First-principles data

| formula | case | method | remark | log10 of the reactive sticking coefficient at 300 °C, neglecting site blocking by the layer |
|---|---|---|---|---|
| reaction Ru(CH2CHCH2)2(cod)* → Ru(CH2CHCH2)(CH2CHCH)(cod)* + H* on Ru(0001) precovered with 10.1 H per nm² | 1.59 nm² cell, cod: 1,5-cyclooctadiene | harmonic transition-state theory on rev-vdW-DF2 | this method missed its lab check on clean surfaces' barriers; the search may have missed a lower arrangement of the layer; the barrier may be too low, as DFT didn't follow the whole path; any barrier to entering the layer is left out; may be too fast, as any rise to the separated fragments isn't counted | 0.0 |